{"compound": "Sc₂S", "space_group": "No. 164", "system": "using the Sc₂Se cell parameters", "method": "PBEsol", "resistivity from phonons at 300 K (in the basal plane) [μΩ cm]": 60.26, "resistivity from phonons at 300 K (along c) [μΩ cm]": 54.27, "electron-phonon coupling constant λ": 0.280, "electrons' mean free path at 300 K [nm]": 3.602}
{"compound": "Ba₃CaMg₂", "space_group": "No. 123", "method": "r²SCAN", "resistivity from phonons at 300 K (in the basal plane) [μΩ cm]": 49.02, "resistivity from phonons at 300 K (along c) [μΩ cm]": 79.45, "electron-phonon coupling constant λ": 0.333, "electrons' mean free path at 300 K [nm]": 4.981}